Computed values

We ran optB88-vdW//rev-vdW-DF2 on COOH* dissociation into CO* and OH* on Mo(111) (remark: the same calculation in rev-vdW-DF2 missed its lab check) and found that its activation barrier from the adsorbed reactant is 0.16 eV. We ran transition-state theory on HSE06-D3(BJ)//r2SCAN+rVV10 on the reaction PH3(g) → PH2* + H* (dissociative adsorption) at the two atoms of one dimer (bare Si and bare Si) on clean Si(001)-(2×1) under +1.5% biaxial strain (2.44 nm² slab cell) (remark: r2SCAN+rVV10 missed its lab check on barriers) and found that its log10 of the rate constant of crossing the barrier in s⁻¹ (from the adsorbed state, 400 °C) is 7.5, its log10 of the rate constant of crossing the barrier in s⁻¹ (from the adsorbed state, 600 °C) is 8.7, its log10 of the rate constant of crossing the barrier in s⁻¹ (from the adsorbed state, 800 °C) is 9.4 and its log10 of the rate constant of crossing the barrier in s⁻¹ (from the adsorbed state, 1000 °C) is 9.9. When an O atom (bonded to 2 In and 2 Zn; 3.44 Å from the defect) at interstitial H (charge -1; as H on metal; nearest metals Zn at 1.6 Å, Zn at 1.9 Å, Zn at 2.6 Å, Ga at 2.8 Å and Zn at 3.2 Å) in a-InGaZnO (In:Ga:Zn = 1:1:2) is calculated with HSE06 on r2SCAN geometries (remark: such values missed their lab check; a learned potential made the glass; usually not the lowest form at this charge; the sign means little, as η is near 1), the quadrupole coupling C_Q of ¹⁷O is -1.28 MHz. We ran r2SCAN+rVV10 on the reaction Hf-O + H2 → Hf-H + H-O of one molecule with one Hf-O bond in HfO2 in the amorphous state (pre-reaction complex at one 2.35 Å bond chosen for its low TS energy, attacked Hf coordinated by 6 O, leaving O by 3 Hf at 101° and 139° to that bond) (remark: a learned potential made the glass) and found that its distance from the attacked Hf to the leaving O is 2.42 Å, its distance from the attacked Hf to the molecule's attacking H is 2.54 Å, its distance from the molecule's attacking H to the transferred H is 0.75 Å and its distance from the leaving O to the transferred H is 2.21 Å. When the aqueous cleavage of the Si-C bond of SiF3-CH3 (a cluster model of a low-k organosilicate) by HF2⁻ (4 further explicit waters, etchant at 1 mol/L, associative path) is calculated with LC-ωPBE-D3(BJ)/SMD//B3LYP-D4 (remark: this method missed its lab check), the Gibbs energy of the reactant complex relative to the separated reactants (25 °C) is 29.0 kJ/mol, the Gibbs energy of the first transition state relative to the separated reactants (Si-F forms, 25 °C) is 39.7 kJ/mol, the Gibbs energy of the first intermediate relative to the separated reactants (adduct, 25 °C) is 7.3 kJ/mol, the Gibbs energy of the second transition state relative to the separated reactants (Si-F forms and H transfer, 25 °C) is 36.0 kJ/mol, the Gibbs energy of the second intermediate relative to the separated reactants (adduct, 25 °C) is 30.7 kJ/mol and the Gibbs energy of the third transition state relative to the separated reactants (Si-C breaks and 3 H transfers, 25 °C) is 116.1 kJ/mol. We ran RPBE//rev-vdW-DF2 on *CH3I → *CH3 + *I on the Ni/Si-terminated NiSi(111) facet (remark: not checked against measurements) and found that its reaction energy (each species adsorbed separately) is -2.12 eV. We ran DFT (r2SCAN) on As-substituted 4H-SiC (P63mc, 2.78% of C atoms replaced, dopant density 1.3×10²¹ cm⁻³) (uncharged dopants in a regular array, each on a hexagonal site next to 4 silicon atoms, r2SCAN lattice as before doping, 3m symmetry at the dopant, SOC ignored) (remark: not checked against measurements; another form is close in energy, and other methods may prefer it) and found that its shift of the valence band edge on doping (aligned at the host's cores) is 0.090 eV, its spectral weight kept by the valence band edge is 85 %, its share of the valence band edge on As is 10 %, its shift of the conduction band edge on doping (aligned at the host's cores) is -0.135 eV, its spectral weight kept by the conduction band edge is 97 % and its share of the conduction band edge on As is 2.5 %. We ran PBE0-D3(BJ)//ωB97X-D3(BJ) on the gas-phase ion-pair formation e⁻ + GaHEt → GaH⁻ + C2H5⁺ + e⁻ (remark: not checked against measurements) and found that its thermochemical threshold energy at 0 K is 9.26 eV. When gaseous Ru(C14H20Si2) (C14H20Si2 has SMILES C[Si](C)(c1ccc[cH-]1)[Si](C)(C)[c-]1cccc1) (from the crystal with space group P21/c, 4 formula units per primitive cell, hypothetical packing copied from the Os analogue) is calculated with rev-vdW-DF2, the dipole moment is 0.10 D and the mean Ru-C bond length is 2.184 Å. We ran B2GP-PLYP-D3(BJ)//ωB97X-D3(BJ) on dissociative electron ionisation of isolated GaH3(C2H4) (products: GaH3, C2H4⁺, 2 e⁻) (remark: not checked against measurements) and found that its thermochemical threshold energy at 0 K is 10.63 eV. We ran TASK on L10 ZnPt (remark: not checked against measurements) and found that its ballistic conductance per area (across the (001) plane) is 0.846 ×10¹⁵ S/m², its ballistic conductance per area (across the (100) plane) is 0.662 ×10¹⁵ S/m², its ballistic conductance per area (across the (110) plane) is 0.611 ×10¹⁵ S/m², its ballistic conductance per area (across the (101) plane) is 0.718 ×10¹⁵ S/m², its ballistic conductance per area (across the (111) plane) is 0.676 ×10¹⁵ S/m² and its ballistic conductance per area (mean over all planes) is 0.701 ×10¹⁵ S/m². When an isolated pair of neutral Ti and Ru atoms (lowest electronic state found) is calculated with scalar-relativistic r2SCAN, the energy of the next electron configuration found above the lowest (1.2 Å apart) is 0.99 eV, the energy of the next electron configuration found above the lowest (1.3 Å apart) is 0.86 eV, the energy of the next electron configuration found above the lowest (1.4 Å apart) is 0.86 eV and the energy of the next electron configuration found above the lowest (1.5 Å apart) is 0.95 eV. We ran PBEsol (partly with r2SCAN force constants) + T-matrix and Boltzmann transport on an antimony dopant on an aluminum site in α-Al2O3 (R-3c, rhombohedral) (1E20 defects/cm3 of charge -2, Sb relaxes away from the ideal site, no phonon scattering by carriers, direction-averaged) (remark: the same calculation in r2SCAN missed its lab check on dopants that give free carriers; the defect's scattering is probably a little low; may not be converged in the phonon mesh; the change in the bonds probably reaches beyond the atoms calculated) and found that its reduction of the lattice thermal conductivity at 300 K is 39 % and its added thermal resistivity at 300 K is 17 m K/kW. When Sm-doped polar orthorhombic Hf0.5Zr0.5O2 (Pca2₁) with Sm on 6.25% of cation sites and charge-compensating vacancies on 1.56% of O sites (zero stress, one Hf15Zr15Sm2O63 SQS supercell, coherent switching, oxygen moving across the cation planes, Pbcm pathway) is calculated with r2SCAN+rVV10 (remark: not checked against measurements), the switching barrier is 139.9 meV per formula unit, the energy of the reversed state relative to the start, with the dopants left in place is 4.4 meV per formula unit and the spontaneous polarization (half the charge switched along c) is 65.8 μC/cm². We ran ωB97M-V//ωB97X-D3(BJ) on gaseous SnMe3(OMe) (name: methoxotrimethyltin) (remark: not checked against measurements) and found that its vertical ionization energy is 9.15 eV and its adiabatic ionization energy is 8.56 eV. We ran scalar-relativistic LDA on an isolated Ge⁰–Hg⁰ atom pair (lowest state found, referenced to the free atoms) (remark: not checked against measurements) and found that its interaction energy (1.4 Å apart) is 32.72 eV, its interaction energy (1.5 Å apart) is 20.42 eV, its interaction energy (1.6 Å apart) is 12.50 eV, its interaction energy (1.8 Å apart) is 4.100 eV, its interaction energy (2 Å apart) is 0.654 eV and its interaction energy (2.2 Å apart) is -0.653 eV. We ran PBE0-D3(BJ)//ωB97X-D3(BJ) on the gas-phase dissociation GeMe3(tBu) → GeMe3 + tBu (remark: not checked against measurements) and found that its bond dissociation energy at 0 K is 2.89 eV. We ran RPBE-D3//r2SCAN+rVV10 on NH/monolayer MoS2, freestanding (molecular adsorption, coverage 0.72 nm⁻²) (remark: not checked against measurements) and found that its adsorption energy (negative if bound) is -1.83 eV. When an interstitial fluorine atom in Ge is calculated with r2SCAN with HSE06 band edges (remark: an unsure finite-size correction; a charge may not be stable; a lower state may be missing; spin-orbit coupling matters here, and is left out; this method missed its lab check), the transition level above valence band (+1/-1) is 0.01 eV and the transition level below conduction band (+1/-1) is 0.74 eV. We ran RPBE//PBE0-D3(BJ) on the gas-phase reaction Al(iPr-amd)(C2H5)2 → AlH(iPr-amd)(C2H5) + C2H4 (iPr-amd: N,N'-diisopropylacetamidinate) (remark: the same calculation in ωB97M-V missed its lab check) and found that its reaction enthalpy at 298 K is 89.9 kJ/mol. When polar orthorhombic (Pca21) Hf0.5Zr0.5O2 with Ce on 6.25% of the cation sites (stress-free, one quasi-random Hf15Zr15Ce2O64 cell, uniform polarization reversal with the polar and spacer layers swapping roles) is calculated with DFT-LDA (remark: not checked against measurements), the energy of the reversed state relative to the start, with the dopants left in place is -0.3 meV per formula unit and the spontaneous polarization (half the charge switched along c) is 53.8 μC/cm². We ran r2SCAN + harmonic transition-state theory on chlorine hopping between interstitial positions in TaN (P-62m, hexagonal) (at rest Cl takes a site of N and pushes that atom out, in the fastest direction, nearly isotropic) (remark: not checked against measurements; the small cell strains the interstitial, raising its energy; the small cell strains the saddle, raising its energy; one saddle of the network is mostly a move of host atoms, with an assumed prefactor; a lower path may have been missed; most of the impurity would be trapped at vacancies, so a measured diffusivity would be lower) and found that its log10 of the diffusivity in m²/s (100 °C) is -63.0, its log10 of the diffusivity in m²/s (400 °C) is -37.7, its log10 of the diffusivity in m²/s (800 °C) is -25.9, its activation energy of diffusion (Arrhenius slope at 400 °C) is 4.21 eV and its log10 of the diffusion prefactor D0 in m²/s (400 °C) is -6.1. We ran HSE06 on r2SCAN geometries on a Ga atom (neighbours O at 1.86, 1.86 and 1.92 Å; nearest metal Ga at 2.76 Å; 2.95 Å from the defect) with the most spin in its sphere at an O vacancy holding one H (charge 0; as H on metal; the missing O was bonded to 3 Ga; nearest metals Ga at 1.9 Å, Ga at 2.0 Å, Ga at 3.0 Å, Ga at 3.0 Å and Ga at 3.0 Å) in Ga2O3 in the amorphous state (remark: not checked against measurements; a learned potential made the glass; this method's Ga and In couplings were 30 to 70% too small in two measured radicals; the isotropic part lacks core polarization; this form is never the stable one in HSE06) and found that its isotropic ⁶⁹Ga hyperfine coupling is 3527 MHz, its principal ⁶⁹Ga hyperfine value (smallest in size) is 3449 MHz, its principal ⁶⁹Ga hyperfine value (middle in size) is 3453 MHz and its principal ⁶⁹Ga hyperfine value (largest in size) is 3678 MHz. When the 180° domain wall on (100) in polar orthorhombic (Pca21) ZrO2 (with the tetragonal pattern reversed and the polar layers in register, strained across the polar axis by -1.5% along a and 0% along b) is calculated with r2SCAN+rVV10 (remark: not checked against measurements), the wall energy is 203.2 mJ/m², the barrier for the whole wall to move one step (with oxygen crossing the cation plane) is 28.0 mJ/m², the field that removes the barrier for the whole wall to move at 0 K (with oxygen crossing the cation plane) is 3.0 MV/cm, the change in polarization across the wall (with oxygen crossing the cation plane) is 131.9 μC/cm² and the expansion across the wall is -6 pm.